Computed values

| Formula | Symmetry | Functional | Result |
|---|---|---|---|
| Ge1 O24 P6 Ti4 | R3 | HSE06 hybrid DFT | theoretical band gap 4.28 eV |
| PdS2O5 | Cmcm | r2SCAN+rVV10 shifted to the HSE06 gap | refractive index at 589 nm (along a) 1.94; refractive index at 589 nm (along b) 2.08; refractive index at 589 nm (along c) 2.05 |
| Cs1 Nb2 Nd1 O7 | Pmc2$_1$ | r2SCAN meta-GGA | elastic constant (C11) 90.3 GPa; elastic constant (C12) 47.4 GPa; elastic constant (C13) 42.3 GPa; elastic constant (C22) 168 GPa; elastic constant (C23) 56.7 GPa; elastic constant (C33) 155 GPa |
| RbP | Pnma | r2SCAN+rVV10 | plasma frequency 3.22 eV; rms Fermi velocity 6.72 ×10⁵ m/s; resistivity times mean free path 36.0 ×10⁻¹⁶ Ω m²; lowest plasma frequency 0.33 eV; highest plasma frequency 5.43 eV; resistivity times mean free path along best axis 13.6 ×10⁻¹⁶ Ω m² |
| Ti6Co7Ga16 | I4/mmm | r2SCAN meta-GGA | electrons per atom (filled shells, Ti 3d) 3.0; band centre from the Fermi level (filled shells, Ti 3d) -1.61 eV; electrons per atom (filled shells, Co 3d) 8.0; band centre from the Fermi level (filled shells, Co 3d) -1.73 eV; electrons per atom (filled shells, Ga 4s) 1.0; band centre from the Fermi level (filled shells, Ga 4s) -7.23 eV |
| Cu(SO2)2(PF6)2 | Fdd2 | r2SCAN meta-GGA | hole mass (along b) 16 m_e; hole mass (along a) 24 m_e |
| Fe4 N1 Zn1 | C2/c | r2SCAN meta-GGA | mean Bader charge (Fe) 0.38 e; mean Bader charge (Zn) -0.04 e; mean Bader charge (N) -1.49 e |
| Cu1 Ru2 Sc3 | Cmmm | r2SCAN meta-GGA | mean Bader charge (Sc) 1.49 e; mean Bader charge (Ru) -1.66 e; mean Bader charge (Cu) -1.16 e |
| Al1 Co1 Ga1 O4 | P4$_1$22 | r2SCAN+U | mean spins with what they induce (Co) 3 μB |
| Cu1 La1 Rh1 Si2 | I$\bar{4}$m2 | r2SCAN meta-GGA | reflectance (450 nm) 37 %; reflectance (550 nm) 41 %; reflectance (633 nm) 46 %; reflectance (650 nm) 48 % |
| Cu2 La2 Mg1 | P4/mbm | r2SCAN meta-GGA | quadrupole coupling size (Mg) 3.11 MHz; highest NQR line (Mg) 0.934 MHz; field gradient Vzz (Cu) 4.82 ×10²¹ V/m²; field gradient's asymmetry (Cu) 0.37; quadrupole coupling size (Cu) 25.6 MHz; highest NQR line (Cu) 13.1 MHz |
| Na2GeOSe2 | Cmc21 | r2SCAN meta-GGA | theoretical band gap 2.20 eV |
| C1 S5 Zr5 | C2/m | r2SCAN meta-GGA | nearest neighbours (Zr–C) 2.23 Å; nearest neighbours (Zr–S) 2.56 Å |
| Zn3 Zr4 | P6/mmm | r2SCAN meta-GGA | states at the Fermi level 0.87 per eV per atom |
| Cu1 Nb5 | P4/mmm | r2SCAN meta-GGA | permittivity at 633 nm (ε1) -8.4; permittivity at 633 nm (ε2) 24 |
| Nb3 Pt1 Ta4 | P4/mmm | r2SCAN meta-GGA | shear modulus 80.7 GPa; Young's modulus 215 GPa; Poisson ratio 0.33; density 14.2 g/cm³; hydrostatic bulk modulus 210 GPa; universal anisotropy index 0.01 |